{"compound": "orthorhombic titanium disilicide", "space_group": "Cmcm, No. 63", "system": "F bound to the Si vacancy, energetically preferred site on the silicon sublattice, fluorine adjacent to 3 Ti and 3 Si", "method": "RPBE on rescaled r²SCAN geometries", "remark": "not checked against measurements", "Eb of interstitial F to the vacancy (no ZPE, Eb > 0 for attraction) [eV]": 2.27, "F–vacancy binding energy (relative to interstitial F, positive for attraction, with r2SCAN ZPE correction) [eV]": 2.29}
{"compound": "Si(100)(2×1)-H, one H atop each dimer atom", "system": "etch step (*Ge)(*Si)(*SiH)SiF + HF(g) → (*Ge)(*SiH)SiF2 + *SiH (HF breaking the Si-Si back bond; Ge in place of one of the site's Si neighbours), surface unit cell of 1.18 nm²", "method": "transition-state theory on ωB97M-V//r²SCAN+rVV10 with a CCSD(T) cluster correction", "remark": "r2SCAN+rVV10 missed its lab check on barriers", "log10(rate/s⁻¹) per free site, from the gas at 1 Torr and 25 °C": -22.3, "log10(rate/s⁻¹) per free site, from the gas at 1 Torr and 250 °C": -11.4, "log10(rate/s⁻¹) per free site, from the gas at 1 Torr and 600 °C": -5.5, "log10 of the rate coefficient in s⁻¹ for crossing the activation barrier from the adsorbed state, 25 °C": -17.9, "log10 of the rate coefficient in s⁻¹ for crossing the activation barrier from the adsorbed state, 250 °C": -4.9, "log10 of the rate coefficient in s⁻¹ for crossing the activation barrier from the adsorbed state, 600 °C": 2.0}
{"compound": "Cu", "space_group": "Fm-3m", "system": "under a constant hydrostatic pressure of 8 GPa, in tension along [100], other stresses relaxed, stress and strain counted from the hydrostatic state", "method": "r2SCAN meta-GGA", "H(ε = 1%) − H(ε = 0) in tension [meV/atom]": 0.3, "H(ε = 2.5%) − H(ε = 0) in tension [meV/atom]": 2.1, "H(ε = 5%) − H(ε = 0) in tension [meV/atom]": 9.0, "H(ε = 7.5%) − H(ε = 0) in tension [meV/atom]": 21.0}
{"compound": "HI on p(2×2)-O/Ru(0001), 0.25 ML O in hcp hollows", "system": "not dissociated, surface concentration 0.99E14 cm-2", "method": "vdW-DF2", "remark": "at best metastable, as a reacted form is lower in r2SCAN+rVV10", "shortest bond from adsorbate I to surface Ru [angstrom]": 2.96}
{"compound": "native oxide of tungsten, modeled as amorphous WO₃ with 4.1 OH per nm²", "system": "HfCl4 adsorbed on a full inhibitor layer of acetic acid (bound by AcOH + OH* → C2H3O2* + H2O; 3.4 per nm²), less one molecule per cell,, 1.46 nm² surface unit cell", "method": "optB88-vdW//r²SCAN+rVV10", "remark": "not checked against measurements; a structure isn't fully relaxed; one patch of a glass that a learned potential made", "adsorption energy for molecular (undissociated) adsorption, negative if favourable [eV]": -1.42}
{"compound": "gaseous Al(vinyl)3", "system": "name: trivinylaluminium", "method": "ωB97M-V without VV10//ωB97X-D3(BJ)", "remark": "not checked against measurements", "α_iso (static, electronic) [Å3]": 15.1}
{"compound": "tetragonal Nb₅Te₄", "space_group": "I4/m, No. 87", "system": "crystal structure from r2SCAN", "method": "PBEsol + Boltzmann transport with a constant mean free path", "remark": "the same calculation in r2SCAN missed its lab check; the mean Hall coefficient's sign depends on the scattering that is assumed", "normal Hall coefficient at 295 K (low field along a, negative for n-type conduction) [×10⁻¹⁰ m³/C]": 0.331, "ordinary weak-field Hall coefficient at 295 K with the field along the c axis (negative for electron-like carriers) [×10⁻¹⁰ m³/C]": 1.72, "orientationally averaged weak-field ordinary Hall coefficient at 295 K [×10⁻¹⁰ m³/C]": 0.793}
{"compound": "rhombohedral Ir₃MgSi₇", "space_group": "R3̄c, No. 167", "system": "crystal structure from r2SCAN", "method": "HSE06 hybrid DFT", "ρ₀λ product along a (constant mean free path approximation) [×10⁻¹⁶ Ω m²]": 26.4, "ρ₀λ product along c (constant mean free path approximation) [×10⁻¹⁶ Ω m²]": 28.7, "ρλ (constant λ, from direction-averaged σ) [×10⁻¹⁶ Ω m²]": 27.1}
{"compound": "beryllium-doped TiO₂ anatase (1 Be in place of titanium and 1 vacant oxygen site in 8 formula units)", "system": "lowest in energy of the arrangements tried, cell shape and volume relaxed, space group P1", "method": "r²SCAN+rVV10", "remark": "not checked against measurements", "O character of the VBM": 0.93, "Ti character of the VBM": 0.07, "normalized projection of the CBM onto Ti atoms": 0.97}
{"compound": "intermediate of the gas-phase ligand exchange Rh(cod)Cp + Al(CH3)3 → Rh(CH3)(cod) + Al(CH3)2Cp", "system": "singlet, with both the old and the new bonds; cod: 1,5-cyclooctadiene", "method": "PW6B95-D3(BJ)//ωB97X-D3(BJ)", "remark": "not checked against measurements", "ΔH(298 K) relative to separated reactants [kJ mol⁻¹]": 9.5}
{"compound": "the product complex of the gas-phase ligand exchange ZnCl2 + Zn(C2H5)2 → Zn(C2H5)Cl + Zn(C2H5)Cl", "system": "singlet", "method": "ωB97X-D3(BJ)", "ΔS(298 K, 1 bar) relative to separated reactants [J/(mol K)]": -143.3, "r(Cl–Zn) for the extra bond linking the two reactants [angstrom]": 2.34, "Mayer bond order of the additional Cl–Zn bond between the two reactants": 0.52, "Hirshfeld partial charge summed over the first reactant's atoms [e]": -0.03}
{"compound": "CoH(PF₃)₄(ads) → CoH(PF₃)₃(ads) + PF₃(ads) on mixed-terminated (Al/Co) CoAl(110)", "method": "RPBE//rev-vdW-DF2", "remark": "only an estimate, as no saddle converged; a reactant or product has no intact minimum; further bonds break past the saddle", "apparent activation energy relative to the gas-phase reactant [eV]": 2.34}
{"compound": "a-InGaZnO (In:Ga:Zn = 2:1:2)", "system": "In atom (with a share of the trapped electrons; neighbours O at 2.12, 2.13, 2.16 and 2.26 Å; nearest metal Zn at 3.07 Å; 1.88 Å from the defect) at an O vacancy (charge 0; the missing O was bonded to 3 In; nearest metals In at 1.8 Å, In at 1.9 Å, In at 2.5 Å, In at 3.2 Å and Zn at 3.5 Å)", "method": "r²SCAN ΔSCF", "remark": "not checked against measurements; a learned potential made the glass", "ΔBE(In 3d) relative to the In mean in the defect-free film [eV]": -0.04}
{"compound": "CH₃C(ads) → CH₃(ads) + C(ads) on Si-terminated CoSi₂(111)", "method": "harmonic transition-state theory on RPBE//rev-vdW-DF2", "remark": "the surface itself rearranges", "log10 of the rate constant of the forward reaction in s⁻¹ at 200 °C": -11.3, "log10 of the rate constant of the forward reaction in s⁻¹ at 300 °C": -7.1, "log10 of the rate constant of the forward reaction in s⁻¹ at 400 °C": -4.2, "log10 of the reverse rate constant in s⁻¹ at 300 °C, per site at unit coverages": -0.8}
{"compound": "monoclinic HfO₂(1̄11) hydroxylated to 2.3 bridged and 2.3 terminal OH groups/nm²", "system": "C atom (in C11H13Hf; bonded to H, 2 C and Hf; one of 10 alike) of the adsorbed product of the step O-H* + HfCp2Me2 → O-Hf(C5H5)2Me* + CH4, adsorbate coverage of 0.76 per nm²", "method": "r²SCAN on r²SCAN+rVV10 geometries", "remark": "the product may have lower forms", "ground-state q_Bader(C) [e]": -0.23, "final-state Bader charge of C, including the core-hole charge [e]": -1.28, "ΔN_Bader of the adsorbate (core-hole state minus ground state, overestimates charge transfer)": 0.12, "initial-state ΔBE(C 1s) range across like atoms (max − min) [eV]": 0.33}
{"compound": "acid hydrolysis of the Si–Si bond in the silicon cluster model SiH₂(SiH₃)-SiH₃ by H₃O⁺ in aqueous solution", "system": "1 M etchant, +3 explicit H2O, direct reaction, no adduct formed", "method": "ωB97M-V/C-PCM//B3LYP-D4", "remark": "this method missed its lab check; probably too high, as the hydronium must stay beside the bond", "ΔG of the reactant complex vs. separated reactants (25 °C) [kJ mol⁻¹]": 42.8, "Gibbs energy of activation Δ‡G at 25 °C referenced to the separated reactants (Si–O bond making, Si–Si bond breaking, 2 hydrogen transfers) [kJ mol⁻¹]": 185.3, "Gibbs free energy of the product complex relative to the separated reactants at 25 °C [kJ mol⁻¹]": -13.1}